At the ωB97M-V//ωB97X-D3(BJ) level, the gas-phase ion-pair dissociation e⁻ + SO2Br2 → SOBr2⁺ + O⁻ + e⁻ (remark: not checked against measurements) shows a 0 K thermochemical limit for the reaction of 12.70 eV. According to r²SCAN, the W_Ga defect in β-Ga2O3 (6-coordinate Ga site, mean Ga–O bond length 2.00 Å, spin-only moments 2 μB (charge +1) and 3 μB (charge 0)) (remark: one charge would lose its carrier to a band; the host also self-traps holes; such energies were too low in their lab check) has a photon energy of vertical emission on hole capture at charge 0, if radiative of 2.37 eV.